PET-MAD-S 1.6 (machine-learned potential) predicts that the neutral magnesium vacancy (VMg) in BaMg4In8 (space group C2/m) (26-atom simulation cell, with respect to the elemental phases) has a defect formation enthalpy ΔHf of 0.48 eV.
BEEF-vdW gives neutral antisite platinum on the copper sublattice (PtCu) (site 1 of 3) in PtPd4Cu3 (space group Pmma) (32-atom simulation cell, with respect to the elemental phases) (remark: doubtful: it includes the strain energy of another functional's geometry) a defect formation enthalpy ΔHf of 0.37 eV.
PET-OMat-S (machine-learned potential) gives the neutral sulfur vacancy (VS) (site 1 of 2) in BaHf4S8 (space group R-3m) (26-atom simulation cell, with respect to the elemental phases) a defect formation enthalpy ΔHf of 3.94 eV.
MACE-MPA-0 (machine-learned potential) predicts that neutral interstitial nitrogen (N_i) in SrCa2ZnN (space group P4/mmm) (30-atom simulation cell, with respect to the elemental phases) has a defect formation enthalpy ΔHf of -1.22 eV.